formula	symmetry	method	result
SrZn2InSn	I4mm	DFT-r2SCAN	Fermi-level DOS projected onto Sr 4d orbitals (per eV per Sr atom) 0.24; Fermi-level DOS projected onto Zn 3d orbitals (per eV per Zn atom) 0.007; Fermi-level DOS projected onto In 5s orbitals (per eV per In atom) 0.026; Fermi-level DOS projected onto In 5p orbitals (per eV per In atom) 0.35; Fermi-level DOS projected onto Sn 5s orbitals (per eV per Sn atom) 0.020; Fermi-level DOS projected onto Sn 5p orbitals (per eV per Sn atom) 0.24
Ca2Pd5Sn3	Cmc21	DFT-r2SCAN	Fermi-level DOS projected onto Ca 3d orbitals (per eV per Ca atom) 0.25; Fermi-level DOS projected onto Pd 4d orbitals (per eV per Pd atom) 0.21; Fermi-level DOS projected onto Sn 5s orbitals (per eV per Sn atom) 0.055; Fermi-level DOS projected onto Sn 5p orbitals (per eV per Sn atom) 0.51
MgAu<sub>6</sub>In	#38	DFT-r2SCAN	Fermi-level DOS projected onto Au 5d orbitals (per eV per Au atom) 0.079; Fermi-level DOS projected onto In 5s orbitals (per eV per In atom) 0.14; Fermi-level DOS projected onto In 5p orbitals (per eV per In atom) 0.35
LaBeH<sub>5</sub>	#44	DFT-r2SCAN	Fermi-level DOS projected onto La 5d orbitals (per eV per La atom) 0.15; Fermi-level DOS projected onto La 4f orbitals (per eV per La atom) 0.024; Fermi-level DOS projected onto H 1s orbitals (per eV per H atom) 0.006
Zr<sub>3</sub>Co<sub>2</sub>Al<sub>5</sub>	#127	DFT-r2SCAN	Fermi-level DOS projected onto Zr 4d orbitals (per eV per Zr atom) 0.74; Fermi-level DOS projected onto Co 3d orbitals (per eV per Co atom) 0.62; Fermi-level DOS projected onto Al 3p orbitals (per eV per Al atom) 0.17
Ti<sub>4</sub>InAsN<sub>2</sub>	#187	DFT-r2SCAN	Fermi-level DOS projected onto Ti 3d orbitals (per eV per Ti atom) 0.82; Fermi-level DOS projected onto In 5s orbitals (per eV per In atom) 0.020; Fermi-level DOS projected onto In 5p orbitals (per eV per In atom) 0.18; Fermi-level DOS projected onto As 4s orbitals (per eV per As atom) 0.010; Fermi-level DOS projected onto As 4p orbitals (per eV per As atom) 0.052; Fermi-level DOS projected onto N 2p orbitals (per eV per N atom) 0.039
La<sub>5</sub>IrSe<sub>4</sub>	#139	r²SCAN+rVV10	Fermi-level DOS projected onto La 5d orbitals (per eV per La atom) 0.84; Fermi-level DOS projected onto La 4f orbitals (per eV per La atom) 0.12; Fermi-level DOS projected onto Ir 5d orbitals (per eV per Ir atom) 0.20; Fermi-level DOS projected onto Se 4p orbitals (per eV per Se atom) 0.053
Hf<sub>2</sub>Ir<sub>3</sub>Zn<sub>2</sub>	#12	DFT-r2SCAN	Fermi-level DOS projected onto Hf 5d orbitals (per eV per Hf atom) 0.43; Fermi-level DOS projected onto Ir 5d orbitals (per eV per Ir atom) 0.32; Fermi-level DOS projected onto Zn 3d orbitals (per eV per Zn atom) 0.012
HfVRh<sub>4</sub>Zn<sub>2</sub>	#123	DFT-r2SCAN	Fermi-level DOS projected onto Hf 5d orbitals (per eV per Hf atom) 0.22; Fermi-level DOS projected onto V 3d orbitals (per eV per V atom) 1.28; Fermi-level DOS projected onto Rh 4d orbitals (per eV per Rh atom) 0.37; Fermi-level DOS projected onto Zn 3d orbitals (per eV per Zn atom) 0.005
Sr3NiIn3Ge2	P-62m	DFT-r2SCAN	Fermi-level DOS projected onto Sr 4d orbitals (per eV per Sr atom) 0.28; Fermi-level DOS projected onto Ni 3d orbitals (per eV per Ni atom) 0.34; Fermi-level DOS projected onto In 5s orbitals (per eV per In atom) 0.060; Fermi-level DOS projected onto In 5p orbitals (per eV per In atom) 0.33; Fermi-level DOS projected onto Ge 4s orbitals (per eV per Ge atom) 0.008; Fermi-level DOS projected onto Ge 4p orbitals (per eV per Ge atom) 0.41
Na<sub>2</sub>TlNiO<sub>4</sub>	#10	r²SCAN+U	Fermi-level DOS projected onto Tl 6s orbitals (per eV per Tl atom) 0.00; Fermi-level DOS projected onto Tl 6p orbitals (per eV per Tl atom) 0.002; Fermi-level DOS projected onto Ni 3d orbitals (per eV per Ni atom) 0.045; Fermi-level DOS projected onto O 2p orbitals (per eV per O atom) 0.055
TiCu<sub>5</sub>	#65	DFT-r2SCAN	Fermi-level DOS projected onto Ti 3d orbitals (per eV per Ti atom) 2.35; Fermi-level DOS projected onto Cu 3d orbitals (per eV per Cu atom) 0.18